BaScSe$_{2}$F (P4/mmm), temperature: 600 K | DFT-r2SCAN | size of cubic forces relative to harmonic forces in per cent for classical thermal motion: 26 | percentage contribution of four-phonon processes to the scattering of heat-carrying phonons: 21 | percentage contribution of tunneling to thermal conductivity: 11
YIn(PO$_{4}$)$_{2}$ (I$\bar{4}$m2), temperature: 300 K | DFT-r2SCAN | a-axis lattice thermal conductivity: 6.5 W m-1 K-1 | κ$_{L}$ along b: 6.5 W m-1 K-1 | lattice part of the thermal conductivity along c: 8.5 W m-1 K-1